DFT results

Within MACE-MPA-0 (machine-learned potential), V_Sc (q = 0) (next to 3 As, 1 Sb and 2 Te) in monoclinic Sc6Sb2As3Te (space group C2/m, #12) (36-atom supercell, referenced to the pure elements) is found to have an E_form of 2.80 eV.
In_Ti in orthorhombic TiHf2GeO8 (space group Pmmm, #47) (substituted fraction x = 1/4) was studied in r2SCAN meta-GGA, where its ΔE_sub equals 6.71 eV.
Within r2SCAN+D3(BJ), Sb_Te (next to 2 Ga and 1 In) in monoclinic Ga2In4Te3Se3 (space group Cm, #8) (substituted fraction x = 1/9) is found to have an a-axis length of 20.55 Å, a lattice parameter b of 4.103 Å, a lattice constant c of 9.636 Å, a mean distance between the dopant and its 3 nearest neighbours of 2.651 Å and a relative change in mean atomic volume of -0.746 %.
trigonal Ga2Pt2ScCa (11-20) (space group P-3m1, #164) (6.6-Å-thick slab) was studied in PET-OMAD-S (machine-learned potential), where its surface energy γ equals 1.28 J m-2.
rhombohedral ordered Cd0.5Zn0.5S0.75Se0.25 (11-20) (space group R3m, #160) (6.0-Å-thick slab) was studied in DFT-LDA, where its CBM depth below vacuum equals 3.94 eV.
rhombohedral CoMgLi2N2 (space group R3m, #160) was studied in DFT-LDA (remark: not the ground state), where its volume per atom equals 9.0 Å³ per atom.
Within HSE06 hybrid DFT, orthorhombic Al5NiPdSr (010) (space group Imm2, #44) (10.8-Å-thick slab) (remark: doubtful: it includes the strain energy of another functional's geometry) is found to have a surface energy γ of 1.38 J m-2.
S_O (site 3 of 3) in orthorhombic AuAgBa4O6 (space group Cmcm, #63) (substituted fraction x = 1/12) was studied in vdW-DF-cx (remark: doubtful: it includes the strain energy of another functional's geometry), where its ΔE_sub equals 1.53 eV.
Within HISS, P_O in tetragonal TiCdNa2O4 (space group I-4, #82) (substituted fraction x = 1/16) (remark: doubtful) is found to have a calculated widest gap in the density of states around EF of 2.162 eV.
Within SevenNet-l3i5 (machine-learned potential), a neutral N-on-Sn antisite in Fe2CoSnN (space group P4/mmm) (30-atom cell, from the pure elements) is found to have an E_form of 1.94 eV.
Within DFT (PBEsol), tetragonal CdLi2SiS4 (100) (space group I-4, #82) (5.6-Å-thick slab) is found to have a CBM depth below vacuum of 2.97 eV.
V_Ge (q = 0) (9-fold site) in trigonal TaTiGe (space group P31m, #157) (simulation box of 27 atoms) was studied in DFT (PBEsol), where its electronic DOS in a window of about ±0.4 eV centered on the Fermi energy equals 0.629 states/eV per atom.